Simulation summary

[MACE-MPA-0 (machine-learned potential)] hexagonal ordered Hf₀.₈₇₅Zr₀.₁₂₅N (P-6m2, No. 187), biaxial ε_∥ = -2%, (10-10) plane: energy relative to the unstrained cell = 17.11 meV/atom, mean in-plane stress, positive in tension = -12.12 GPa
[GGA-PBE] As₂Se₃ (arsenic selenide), 2D form, uniaxial strain ε_yy = -1.2%, y in-plane and ⊥ shortest lattice vector: energy relative to the unstrained cell = 0.357 meV/atom, uniaxial stress, positive in tension = -0.224 N/m
[PET-OMat-S (machine-learned potential)] orthorhombic Ag₃Cu₃Sn₂ (Amm2, No. 38), biaxially strained by +1.6% in the (001) plane, cell otherwise fixed: energy relative to the unstrained cell = 5.104 meV/atom, mean in-plane stress, positive in tension = 2.759 GPa
[PET-OMat-S+D3(BJ) (machine-learned potential)] cubic scandium mononitride, biaxial ε_∥ = +1.2%, (001) plane: energy relative to the unstrained cell = 4.462 meV/atom, mean in-plane stress, positive in tension = 5.157 GPa
[GGA-PBEsol] perovskite cesium calcium fluoride, biaxially strained by +2% in the (001) plane, cell otherwise fixed: energy relative to the unstrained cell = 5.324 meV/atom, mean in-plane stress, positive in tension = 2.369 GPa
[MACE-MPA-0 (machine-learned potential)] Nb4MnC2S4 (P2/m), +2% uniaxial strain along [100]: energy relative to the unstrained cell = 3.493 meV/atom, uniaxial stress, positive in tension = 3.650 GPa
[GGA-PBEsol] PbSnTe2 (Pmma), -0.5% biaxial strain in the (001) plane: energy relative to the unstrained cell = 0.311 meV/atom, mean in-plane stress, positive in tension = -0.299 GPa
[non-SCC DFTB (tight binding)] alpha-quartz SiO2 (P3221), +1.5% biaxial strain in the (11-20) plane, other dimensions held: energy relative to the unstrained cell = 1.215 meV/atom, mean in-plane stress, positive in tension = 1.086 GPa
[PET-OMat-S (machine-learned potential)] hcp copper, biaxially strained by +2.4% in the (11-20) plane, cell otherwise fixed: energy relative to the unstrained cell = 12.65 meV/atom, mean in-plane stress, positive in tension = 6.729 GPa
[MACE-MPA-0 (machine-learned potential)] Rh2O3(II)-type indium(III) oxide, shear strain of +4.5% between the [010] and [100] directions: energy relative to the unstrained cell = 5.744 meV/atom, shear stress = 3.188 GPa
[PET-MAD-S 1.6 (machine-learned potential)] trigonal B₂NP (P3m1, No. 156), biaxial ε_∥ = +2%, (11-20) plane: energy relative to the unstrained cell = 10.74 meV/atom, mean in-plane stress, positive in tension = 9.430 GPa
[PBE+D3(BJ)] monoclinic InS₂Se₂Ta (Pm, No. 6), biaxial ε_∥ = -0.5%, (100) plane: energy relative to the unstrained cell = 0.391 meV/atom, mean in-plane stress, positive in tension = -0.467 GPa
[PET-MAD-S 1.6 (machine-learned potential)] orthorhombic HfTi₈ (Amm2, No. 38), biaxial ε_∥ = +1%, (001) plane: energy relative to the unstrained cell = 2.317 meV/atom, mean in-plane stress, positive in tension = 2.069 GPa
[r²SCAN] tetragonal potassium hexachlorostannate(IV), +1.5% axial strain in the [001] direction: energy relative to the unstrained cell = 0.199 meV/atom, uniaxial stress, positive in tension = 0.232 GPa
[SevenNet-0 (machine-learned potential)] orthorhombic Co₂CuO₂S₂ (Imma, No. 74), +1% strain along the [001] axis, no transverse cell relaxation (remark: doubtful: it relaxed to a cell whose proportions differ from the given one's by over 8%): energy relative to the unstrained cell = 0.556 meV/atom, uniaxial stress, positive in tension = 1.478 GPa
[GFN1-xTB (tight binding)] rhombohedral ordered InP₀.₆As₀.₄ (R3m, No. 160), biaxial ε_∥ = -1.2%, (0001) plane: energy relative to the unstrained cell = 2.540 meV/atom, mean in-plane stress, positive in tension = -1.264 GPa